Simulation summary

We ran BEEF-vdW on La2Cu3Ga4Al (space group P-4m2) and found that its near-Fermi-level density of states (DOS, window half-width ≈ 0.4 eV) is 0.486 states/eV per atom.
When a neutral Al antisite on the Y site in Al3Ga3Y2 (space group No. 47) (supercell of 32 atoms) is calculated with WC, the near-Fermi-level density of states (DOS, window half-width ≈ 0.4 eV) is 0.392 states/eV per atom.
We ran r2SCAN meta-GGA on a neutral Ni vacancy in Sr2NiGe2 (space group C2/m) (30-atom cell) and found that its near-Fermi-level density of states (DOS, window half-width ≈ 0.4 eV) is 0.551 states/eV per atom.
When the neutral Zr vacancy in NbZrTe4 (space group No. 12) (supercell of 36 atoms) is calculated with rVV10, the near-Fermi-level density of states (DOS, window half-width ≈ 0.4 eV) is 0.552 states/eV per atom.
We ran r2SCAN meta-GGA on a Zn substitutional on Ga in GaZr3N2 (space group No. 194) (substituted fraction x = 1/6) and found that its near-Fermi-level density of states (DOS, window half-width ≈ 0.4 eV) is 0.445 states/eV per atom.
When O substituting for N (site 1 of 5) in Ga3Al3N5Sb (space group P3m1) (20% O) is calculated with N12-SX, the near-Fermi-level density of states (DOS, window half-width ≈ 0.4 eV) is 0.070 states/eV per atom.
When a Ge substitutional on Pd in L12 Pd3V (substituted fraction x = 1/24) is calculated with r2SCAN meta-GGA (remark: doubtful), the near-Fermi-level density of states (DOS, window half-width ≈ 0.4 eV) is 0.723 states/eV per atom, the spin polarization near EF is 65.35 % and the total magnetic moment per cell is 14.31 μ_B.
We ran DFT (PBEsol) on Ca4LaY3Te8 (space group R-3m) and found that its near-Fermi-level density of states (DOS, window half-width ≈ 0.4 eV) is 0.427 states/eV per atom.
When a neutral As-on-B antisite (site 2 of 4) in InAl3B4As8 (space group Cm) (48-atom cell) is calculated with HSE12, the near-Fermi-level density of states (DOS, window half-width ≈ 0.4 eV) is 0.039 states/eV per atom.
When a B substitutional on N (next to 2 Hf, 2 Nb and 2 Ti) in NbTi2HfN4 (space group No. 65) (substituted fraction x = 1/16) is calculated with HSE06 hybrid DFT, the near-Fermi-level density of states (DOS, window half-width ≈ 0.4 eV) is 0.307 states/eV per atom.
We ran r2SCAN meta-GGA on a neutral Y antisite on the Pd site (13-fold site) in Pd8YCaB2 (space group No. 162) (supercell of 36 atoms) and found that its near-Fermi-level density of states (DOS, window half-width ≈ 0.4 eV) is 0.344 states/eV per atom.
When VTiCrSe4 (space group No. 1) is calculated with DFT (PBEsol) (remark: doubtful: it relaxed to a cell whose proportions differ from the given one's by over 8%), the near-Fermi-level density of states (DOS, window half-width ≈ 0.4 eV) is 0.637 states/eV per atom, the spin polarization near EF is 8.17 % and the largest single-site spin moment (m_max) is 2.062 μ_B.